1. indium(III) phosphide (F-43m), periodically ordered alloy containing 1 Si_In per 8 In lattice sites, neutral In7SiP8 supercell, space group F-43m, (111)[11-2] shear, all other stress components relaxed: r2SCAN meta-GGA length of the most stretched In–P bond at 0% shear strain 2.597 Å, length of the most stretched In–P bond at 1.4% shear strain 2.598 Å, length of the most stretched In–P bond at 3.5% shear strain 2.599 Å, length of the most stretched In–P bond at 7% shear strain 2.598 Å, length of the most stretched In–P bond at 10.5% shear strain 2.598 Å, length of the most stretched In–P bond at 14% shear strain 2.605 Å